First-principles data

compound  symmetry  functional  remark  ω_max(Γ) [cm⁻¹]
Se1 Te7 Zn8  P3m1  PBEsol  without LO-TO splitting  222